DFT results

In₄ZnMgS₈ [No. 216] by rSCAN (remark: doubtful: it includes the strain energy of another functional's geometry) -> energy of mixing from MgIn2S4 and ZnIn2S4 in the Fd-3m structure 2.560 meV/atom